GaAl5N5P in Cm; hybrid DFT (HSE06); computed max. energy gap near EF 1.557 eV; computed energy gap between occupied and unoccupied states 1.557 eV
Na2GeS3 in P21/c; DFT (PBEsol); computed max. energy gap near EF 2.454 eV; computed energy gap between occupied and unoccupied states 2.454 eV
InSnI3 in Cmcm, Te atom occupying an I lattice site (site 2 of 2), 1 in 18; DFT (r2SCAN) (remark: doubtful: a missing or small moment may come from starting with too little spin, or none); computed max. energy gap near EF 1.540 eV; computed energy gap between occupied and unoccupied states 0.000 eV
K2B2Se7 in P-1, neutral Se vacancy (site 3 of 4), 44-atom cell; hybrid DFT (HSE06); computed max. energy gap near EF 2.728 eV; computed energy gap between occupied and unoccupied states 2.728 eV
InGa7Se6S2 in P3m1, Cd atom occupying an In lattice site, 1 in 4; DD-RSH-CAM; computed max. energy gap near EF 1.214 eV; computed energy gap between occupied and unoccupied states 0.000 eV
InAl3P4 in R3m; hybrid DFT (HSE06); computed max. energy gap near EF 1.868 eV; computed energy gap between occupied and unoccupied states 1.868 eV
W3Se2Te4 in P3m1; r2SCAN+rVV10; computed max. energy gap near EF 0.435 eV; computed energy gap between occupied and unoccupied states 0.435 eV
ScCu4Ga3O8 in P2/m, neutral O vacancy (site 2 of 4), 32-atom cell; BLYP; computed max. energy gap near EF 1.400 eV; computed energy gap between occupied and unoccupied states 1.400 eV
dipotassium disulfide in P-62m, Se atom occupying a S lattice site (site 1 of 2), 1 in 18; PBE0@PBE; computed max. energy gap near EF 3.274 eV; computed energy gap between occupied and unoccupied states 3.274 eV
SnGeSi2O8 in P-4, neutral Sn-on-Si antisite, 24-atom cell; HISS; computed max. energy gap near EF 6.215 eV; computed energy gap between occupied and unoccupied states 6.215 eV
Ga2Al9InP6Sb6 in Pm, far pair; hybrid DFT (HSE06); computed max. energy gap near EF 1.111 eV; computed energy gap between occupied and unoccupied states 1.111 eV; pair binding energy (negative = bound) 0.012 eV
titanite-type CaGe2O5 in C2/c, In atom occupying a Ge lattice site (4-fold site), 1 in 8; DFT (r2SCAN); computed max. energy gap near EF 2.599 eV; computed energy gap between occupied and unoccupied states 0.130 eV